HSE06@PBE run on ordered Hg0.25Zn0.75S (P3m1, No. 156), +1.5% biaxial (0001) strain at constant perpendicular cell length finished: calculated E_g = 1.69 eV
DFT (r2SCAN) run on YTaO4 (P-4m2, No. 115), under 4 GPa finished: calculated E_g = 2.83 eV; vs lab value: YTaO4 (phase not stated) at ambient pressure: optical gap = 5.1 eV (absorbance spectrum)
HSEsol run on zincblende Si0.5Ge0.5 (F-43m, No. 216) finished: calculated E_g = 1.10 eV; vs lab value: Si0.5Ge0.5 (alloy, amorphous): optical gap = 1.45 eV (film, hydrogenated a-Si,Ge:H, about 50 at.% Ge, glow discharge, Tauc plot)
mBJ run on CdSnO2 (P4mm, No. 99), constrained to the PbSnO2 lattice finished: calculated E_g = 1.51 eV
DFT (r2SCAN) run on Mg5ZnO6 (Amm2, No. 38) finished: calculated E_g = 2.76 eV
DFT (r2SCAN) run on AgAlCl4 (P-42c, No. 112) finished: calculated E_g = 4.08 eV
HSE06@PBE run on In5AlP6 (P-4m2, No. 115), +2.4% strain along the [001] axis, no transverse cell relaxation finished: calculated E_g = 1.23 eV
HSE06@PBE run on AgYO2 (P6_3/mmc, No. 194) finished: calculated E_g = 3.96 eV
DFT (PBE) run on β-Li3Sb finished: calculated E_g = 0.71 eV; vs lab value: band gap = 1.25 eV (β)
DFT (PBE) run on Ag3SeS2 (P4/mmm) finished: calculated E_g = 0.00 eV
PBEsol0 run on Cu2HgBr4 (I-42m, No. 121) finished: calculated E_g = 1.67 eV
PBE0@PBE run on SiO2 (P6_222, No. 180), under biaxial strain of +1% in the (0001) plane finished: calculated E_g = 8.19 eV; vs lab value: unstrained SiO2 (phase not stated): band gap = 9.0 eV (indirect)
DFT (PBEsol) run on Sb2S3, sheet, +0.8% uniaxial strain along a shortest lattice vector finished: calculated E_g = 0.60 eV
DFT (PBEsol) run on Mg4ZrTiO8 (C2/m) finished: calculated E_g = 2.99 eV
PBE+D3(BJ) run on GaAl5As6 (Pm, No. 6) finished: calculated E_g = 1.44 eV
HSE06@PBE run on SnCdTe2 (R3m, No. 160), +4.5% shear, axes [1-100] and [11-20] (remark: doubtful: the step to a band edge, which was taken from another method's bands, may not hold here) finished: calculated E_g = 0.42 eV